Calculated properties

[DFT (r2SCAN)] interstitial H close to the interface of Al2O3 on the In-terminated (001) surface of InP, 6.1 Å into the InP from interface 2, the lower cation-terminated (001) face of InP against Al2O3, bonded to 1 P at charge +1, bonded to 1 In at charge -1 (remark: one site in one model; a metastable level in HSE06; its depth differs with its charge; the same calculation in HSE06 missed its lab check): transition level above valence band of InP (0/-1) = 0.82 eV